At the MN12-SX level, MgHgZn$_2$Te$_4$ in Amm2 (+1% (010) biaxial strain) shows a computed bandgap of 1.3 eV. According to r2SCAN, ScGaN$_2$ in P$\bar{3}$m1 (in the unit cell of InGaN$_2$) has an average nearest-neighbor distance of 2.220 Å and an average distance from the Sc site to its 6 nearest neighbors of 2.259 Å. According to HSE06, stannite-type Cu2ZnGeS4 (+1% uniaxial deformation along [001]) has a lattice parameter along the a axis of 5.275 Å, a lattice parameter c of 10.82 Å, a calculated density of 4.341 g/cm³, an average nearest-neighbor distance of 2.271 Å, a distance from copper to the closest atom in its first coordination shell of 2.309 Å and a longest Cu bond length in the first coordination shell of 2.309 Å. As measured, unstrained Cu2ZnGeS4 (I-42m) has a = 5.342 Å (reported as stannite, Cu/Zn disorder likely, X-ray diffraction). As measured, unstrained Cu2ZnGeS4 (stannite, I-42m) has a density of 4.354 g/cm³ (300 K, X-ray). At the WC level, Ru$_7$Pt in Fmm2 (ε = +2% along [010], all other strain components zero) shows an average DOS within approximately ±0.2 eV of the Fermi level of 0.933 states/eV per atom. At the r2SCAN level, Ga$_4$AlP$_5$ in R3m ((0001)-plane biaxial strain: +2.4%, cell clamped out of plane) shows a directionally averaged hole effective mass (harmonic mean) of 0.257 m_0. According to GW (G0W0 from PBE), GeSi$_7$ in I$\bar{4}$2m has a computed bandgap of 1.0 eV. At the vdW-DF2 level, GeAs$_2$Te$_4$ in R3m (ordered, space group R3m, 20% unlike pairs) (remark: doubtful: it includes the strain energy of another functional's geometry) shows a ΔE relative to the R$\bar{3}$m ordered structure (40% unlike pairs) of -15.53 meV atom⁻¹. At the rMS-RPBEl level, Pt$_2$Al$_3$ in P$\bar{3}$m1 (uniaxial [0001] strain of +2.4%) shows an average DOS within approximately ±0.2 eV of the Fermi level of 0.170 states/eV per atom, a total energy per atom referenced to zero strain of 7.107 meV atom⁻¹ and an applied uniaxial stress (σ > 0 for tension) of 5.799 GPa. According to rVV10, NbMo$_3$S$_7$Se in Cm has a volume per atom of 19 Å3/atom. According to BEEF-vdW, In8Ge3 in C2/m (+2.4% biaxial strain in the (001) plane) has a computed bandgap of 0.0 eV. At the OFR2 level, MnSi$_2$ in Fm$\bar{3}$m shows a formation enthalpy of -0.1 eV per atom. At the PBEsol level, In$_6$P$_3$AsSb$_2$ in P3m1 (uniaxial [0001] strain of +2%) shows a volume per atom of 29 Å3/atom. At the PBEsol level, NbMoAuAl5 in Pmm2 shows a θ$_D$ from the mean sound velocity of 480.1 K. At the PBEsol level, In3GaAl2As5P in Cm shows a computed E$_g$ (direct) of 0.536 eV. At the optB88-vdW level, C$_{10}$H$_6$Br$_2$CuI$_4$N$_2$ in P$\bar{1}$ (remark: doubtful: it includes the strain energy of another functional's geometry) shows a formation enthalpy of 0.0 eV per atom. At the PET-OMat-S (machine-learned potential) level, NbWAl$_{10}$ in P312 shows an elastic constant C$_{44}$ of 106.4 GPa, a Voigt-Reuss-Hill Poisson ratio ν$_{VRH}$ of 0.176, a speed of sound (longitudinal, polycrystalline) of 6.959 km s⁻¹, a transverse elastic wave velocity in the polycrystal of 4.365 km s⁻¹ and a θ$_D$ from the mean sound velocity of 569.9 K.